DFT results

| compound | symmetry | theory | zinc 3d occupation number per atom | occupied Zn 3d band centre relative to EF [eV] | indium 5s occupation number per atom | occupied In 5s band centre relative to EF [eV] | indium 5p occupation number per atom | occupied In 5p band centre relative to EF [eV] |
|---|---|---|---|---|---|---|---|---|
| CaZn2In | Pmma, #51 | DFT (r2SCAN) | 10 | -7.84 | 1.5 | -5.63 | 3.0 | -2.49 |